First-principles data

- monoclinic zinc metastannate (ZnSnO₃) [C2/m, No. 12]: DFT (PBEsol) frequency of the lowest Γ-point optical mode (negative values denote imaginary frequencies) 72.64 cm⁻¹
- monoclinic InCu₇O₄ [P2/m, No. 10]: MACE-MPA-0 (machine-learned potential) frequency of the lowest Γ-point optical mode (negative values denote imaginary frequencies) 44.80 cm⁻¹
- Cu2PbTiSe4 [I-4]: PET-OMat-S+D3(BJ) (machine-learned potential) frequency of the lowest Γ-point optical mode (negative values denote imaginary frequencies) 28.07 cm⁻¹
- hexagonal LaFe₃Si₂ [P6/mmm, No. 191]: DFT (PBE) (remark: not the ground state) frequency of the lowest Γ-point optical mode (negative values denote imaginary frequencies) 82.72 cm⁻¹
- rhombohedral ZnHfO₃ [R3c, No. 161]: SevenNet-0 (machine-learned potential) frequency of the lowest Γ-point optical mode (negative values denote imaginary frequencies) 77.58 cm⁻¹
- HgSnS2 [P4/mmm]: DFT (PBEsol) frequency of the lowest Γ-point optical mode (negative values denote imaginary frequencies) 41.21 cm⁻¹
- 2H-tungsten diselenide [P6₃/mmc, No. 194], ε_[0001] = -1.2%, uniaxial: optB88-vdW frequency of the lowest Γ-point optical mode (negative values denote imaginary frequencies) 22.81 cm⁻¹
- monoclinic AgHgAsTe₃ [Cc, No. 9]: SevenNet-l3i5 (machine-learned potential) frequency of the lowest Γ-point optical mode (negative values denote imaginary frequencies) 19.94 cm⁻¹
- half-Heusler MgNiBi, pressure: 2 GPa: CHGNet 0.3.0 (machine-learned potential) frequency of the lowest Γ-point optical mode (negative values denote imaginary frequencies) 90.33 cm⁻¹
- SrSnO3 [R-3], on the lattice of CdSnO3: DFT (PBEsol) frequency of the lowest Γ-point optical mode (negative values denote imaginary frequencies) 148.6 cm⁻¹, average electronic part of the relative permittivity 3.878, zero-frequency electronic refractive index (directional average) 1.969, birefringence (n_e − n_o) -0.081
- tetragonal ordered W₀.₅Mo₀.₅O₃ [P4mm, No. 99]: PET-MAD-S 1.6 (machine-learned potential) frequency of the lowest Γ-point optical mode (negative values denote imaginary frequencies) -178.3 cm⁻¹
- hexagonal ordered InGa₀.₅Al₀.₅O₃ [P6̄m2, No. 187]: DFT (PBEsol) frequency of the lowest Γ-point optical mode (negative values denote imaginary frequencies) 87.22 cm⁻¹, average electronic part of the relative permittivity 4.232, zero-frequency electronic refractive index (directional average) 2.057, birefringence (n_e − n_o) -0.022
- orthorhombic ordered AlP₀.₇₅As₀.₂₅ [Amm2, No. 38]: DFT (PBEsol) frequency of the lowest Γ-point optical mode (negative values denote imaginary frequencies) 81.65 cm⁻¹, average electronic part of the relative permittivity 8.621, zero-frequency electronic refractive index (directional average) 2.936
- tetragonal K₂ZrMoO₆ [P4/mmm, No. 123]: DFT (PBE) frequency of the lowest Γ-point optical mode (negative values denote imaginary frequencies) -339.7 cm⁻¹
- cubic HgInAl [F4̄3m, No. 216]: SevenNet-0 (machine-learned potential) frequency of the lowest Γ-point optical mode (negative values denote imaginary frequencies) 97.06 cm⁻¹
- orthorhombic ordered In₀.₅Ga₀.₅P₀.₅Sb₀.₅ [Pmm2, No. 25]: SevenNet-l3i5 (machine-learned potential) frequency of the lowest Γ-point optical mode (negative values denote imaginary frequencies) 73.02 cm⁻¹
- Heusler Co2MnSi [Fm-3m]: PET-OMat-S (machine-learned potential) frequency of the lowest Γ-point optical mode (negative values denote imaginary frequencies) 241.9 cm⁻¹
- monoclinic TiPt₂IrSi₄ [Pm, No. 6]: MACE-MPA-0 (machine-learned potential) frequency of the lowest Γ-point optical mode (negative values denote imaginary frequencies) 63.94 cm⁻¹
- MoWS4 [P-6m2], -2% biaxial strain in the (0001) plane: PET-MAD-S 1.6+D3(BJ) (machine-learned potential) frequency of the lowest Γ-point optical mode (negative values denote imaginary frequencies) 24.74 cm⁻¹
- trigonal ordered YSc₁.₅In₀.₅N₃ [P3m1, No. 156]: SevenNet-l3i5 (machine-learned potential) frequency of the lowest Γ-point optical mode (negative values denote imaginary frequencies) 76.49 cm⁻¹
- CdZnTe2 [R3m], -1% biaxial strain in the (0001) plane: DFT-LDA frequency of the lowest Γ-point optical mode (negative values denote imaginary frequencies) 33.12 cm⁻¹
- tetragonal ordered Cd₀.₅Hg₀.₅I₂ [P4̄m2, No. 115], (001) in-plane biaxial strain of -2.25%: PBE+D3 frequency of the lowest Γ-point optical mode (negative values denote imaginary frequencies) 17.54 cm⁻¹
- zinc-blende BP [F-43m], +2.4% biaxial strain in the (001) plane, other dimensions held: DFT (PBE) frequency of the lowest Γ-point optical mode (negative values denote imaginary frequencies) 760.0 cm⁻¹, average electronic part of the relative permittivity 9.237 [experimental value: unstrained BP (F-43m): electronic permittivity 7.8 (300 K)]
- trigonal ordered GaTe₀.₅Se₀.₅ [P3̄m1, No. 164], ε_[11̄00] = +1.5%, uniaxial: PBE+D3(BJ) frequency of the lowest Γ-point optical mode (negative values denote imaginary frequencies) 19.19 cm⁻¹
- IrO2 [Pa-3]: PW91 frequency of the lowest Γ-point optical mode (negative values denote imaginary frequencies) 183.6 cm⁻¹
- rhombohedral ordered AlTe₀.₅Se₀.₅ [R3m, No. 160]: DFT-LDA frequency of the lowest Γ-point optical mode (negative values denote imaginary frequencies) 54.16 cm⁻¹
- tetragonal BaCa₂PbO [P4/mmm, No. 123]: MACE-MPA-0 (machine-learned potential) frequency of the lowest Γ-point optical mode (negative values denote imaginary frequencies) 52.19 cm⁻¹
- monoclinic AuAg₃Sn₄ [C2/m, No. 12]: PET-OMat-S (machine-learned potential) (remark: doubtful: it relaxed to a cell whose proportions differ from the given one's by over 8%) frequency of the lowest Γ-point optical mode (negative values denote imaginary frequencies) 40.70 cm⁻¹
- Ge3Si5 [P3m1], -0.5% biaxial strain in the (0001) plane: Tersoff (force field) frequency of the lowest Γ-point optical mode (negative values denote imaginary frequencies) 81.37 cm⁻¹
- hexagonal Y₄As₂S₃ [P6̄m2, No. 187]: PET-MAD-S 1.6+D3(BJ) (machine-learned potential) frequency of the lowest Γ-point optical mode (negative values denote imaginary frequencies) 27.59 cm⁻¹
- tetragonal In₃AsSb₂ [I4̄m2, No. 119]: DFT (PBE) frequency of the lowest Γ-point optical mode (negative values denote imaginary frequencies) 39.36 cm⁻¹
- trigonal Cd₂AsCl [P3m1, No. 156], uniaxial [0001] strain of +2%, laterally clamped: MACE-MPA-0 (machine-learned potential) (remark: doubtful: it relaxed to a cell whose proportions differ from the given one's by over 8%) frequency of the lowest Γ-point optical mode (negative values denote imaginary frequencies) -26.37 cm⁻¹